DFT results

DFT-LDA run on CsCl-type TaW (remark: doubtful: it includes the strain energy of another functional's geometry) finished: total-energy difference E − E(ordered Cmmm) = -34.68 meV per atom
PET-OMAD-S (machine-learned potential) run on LaSc3N4 (Cmmm), P-1 order finished: total-energy difference E − E(ordered Cmmm) = -0.748 meV per atom
DFT (PBE) run on Mg3ZnF8 (Imm2) finished: total-energy difference E − E(ordered Cmmm) = -0.107 meV per atom
PET-OMat-S (machine-learned potential) run on RuNiAl2 (Pmmm), P4/mmm order with 33% unlike pairs finished: total-energy difference E − E(ordered Cmmm) = 24.02 meV per atom
DFT (PBEsol) run on YScIn2N4 (P2/m) finished: total-energy difference E − E(ordered Cmmm) = -23.23 meV per atom
DFT (PBE) run on ReMoO6 (P6/mmm) (remark: doubtful) finished: total-energy difference E − E(ordered Cmmm) = 9.366 meV per atom
EAM (force field) run on ordered W0.5Mo0.5 (R-3m) finished: total-energy difference E − E(ordered Cmmm) = 2.903 meV per atom
DFT (PBEsol) run on NbW (I4_1/amd) (remark: doubtful: it includes the strain energy of another functional's geometry) finished: total-energy difference E − E(ordered Cmmm) = 0.377 meV per atom
DFT (PBEsol) run on Mg4S2SeTe (Imma), Imma site ordering, fraction of unlike pairs = 46% finished: total-energy difference E − E(ordered Cmmm) = -24.12 meV per atom